DFT results

[DFT-PBEsol] Ta substituting for Cu at the Σ5 (210)[001] symmetric tilt grain boundary in fcc Cu, one Ta atom per 0.14 nm² of boundary, pulled along its normal at 0 K with the lateral lattice held, 30-site bicrystal 3.6 Å across at its narrowest with boundaries 12 Å apart, strain counted from the clean bicrystal's length, tension positive: normal stress (at 0% strain) = -6.3 GPa, normal stress (at 3% strain) = 0.9 GPa, normal stress (at 6% strain) = 7.0 GPa, normal stress (at 9% strain) = 11.9 GPa, normal stress (at 12% strain) = 15.7 GPa, normal stress (at 15% strain) = 18.6 GPa
[DFT-PBEsol] Tl-substituted Σ7 (321)[-111] symmetric tilt GB of fcc Au, Tl at one atom per 0.32 nm² of GB, loading along the GB normal at 0 K, no Poisson relaxation, 44-site bicrystal cell, narrowest dimension 5.1 Å, GB separation 12 Å, strain from clean bicrystal length L_0, σ > 0 in tension (remark: not fully relaxed; a rearranged structure's, as it has already given way in part): normal stress (at 21% strain) = 5.3 GPa
[RPBE] perfect crystal of C11b WSi2, (112) planes pulled apart along their normal at 0 K, in-plane lattice constrained, no shear, smallest repeat cell with slip ruled out, positive for tension: normal stress (at 15.75% strain) = 32.5 GPa, normal stress (at 16.5% strain) = 32.2 GPa, normal stress (at 18% strain) = 31.3 GPa, normal stress (at 21% strain) = 28.6 GPa, normal stress (at 24% strain) = 26.2 GPa
[DFT (r2SCAN)] interstitially O-doped Σ3 (111)[1-10] symmetric tilt GB in bcc W, O at one atom per 0.17 nm² of GB, loading along the GB normal at 0 K, no Poisson relaxation, 30-site bicrystal cell, narrowest dimension 4.5 Å, GB separation 14 Å, strain from clean bicrystal length L_0, σ > 0 in tension (remark: not fully relaxed): normal stress (at 12% strain) = 12.3 GPa